Formula  Space group  System  Method  High-frequency dielectric constant used as input to AMSET
Ag2PdO3  P6_3cm, No. 185  -  perturbation theory (r2SCAN)  12.3
CdSb2Br2  R-3m, No. 166  temperature: 900, bands: hse06, carriers: electrons, doping: 19  perturbation theory (r2SCAN)  7.0
NaAgSb2  Pna2_1, No. 33  temperature: 900, bands: hse06, carriers: electrons, doping: 19  perturbation theory (r2SCAN)  14.7
Bi2Ta3Te5  I-43m, No. 217  temperature: 600, bands: hse06, carriers: holes, doping: 19  perturbation theory (r2SCAN)  22.7